At the HSE06 level, CdLi₂SiTeSe₃ (space group Cm) shows a bulk modulus of 35 GPa.

At the r2SCAN level, Mn₅Nb₄Zr (space group P4/mmm) shows a bulk modulus of 214 GPa.

According to LDA, Ga₂Cu₂Y (space group P4/nmm) has a bulk modulus of 117 GPa.

At the r2SCAN level, InV₅BC (space group Imm2) shows a bulk modulus of 195 GPa.

According to PET-MAD-S 1.6+D3(BJ) (machine-learned potential), Bi₂MgF₁₂ (space group P1̄) has a bulk modulus of 25 GPa.

At the MACE-MPA-0 (machine-learned potential) level, Pt₂MgSi₂ (space group C2/m) shows a bulk modulus of 145 GPa.

According to PBEsol, MnSrF₆ (space group R3̄m) has a bulk modulus of 62 GPa.

At the PBEsol level, BiSc₅Se₄ (space group Immm) shows a bulk modulus of 83 GPa.

According to PET-OMat-S (machine-learned potential), Au₂LaCa₂ (space group P4/mbm) has a bulk modulus of 43 GPa.

At the EAM (force field) level, Fe6Pd8CoNi (space group Cmmm) shows a bulk modulus of 177 GPa.

At the SevenNet-0 (machine-learned potential) level, GaAgMg₂S₄ (space group I4̄2m) shows a bulk modulus of 54 GPa.

At the PET-OMat-S+D3(BJ) (machine-learned potential) level, Sn₃Ti₂S₄Se₆ (space group Cm) shows a bulk modulus of 37 GPa.

According to r2SCAN, Zr₃Sc₆SO₂ (space group C2/m) has a bulk modulus of 90 GPa.

According to MACE-MPA-0 (machine-learned potential), MgNi2Al (space group P4/mmm) has a bulk modulus of 112 GPa.

According to SevenNet-l3i5+D3(BJ) (machine-learned potential), Bi₂Te₂S (space group C2/m) has a bulk modulus of 34 GPa.

At the PET-OMat-S (machine-learned potential) level, Mn₂Cu₂Rb₂TeS₃ (space group C2) (remark: not the ground state) shows a bulk modulus of 26 GPa.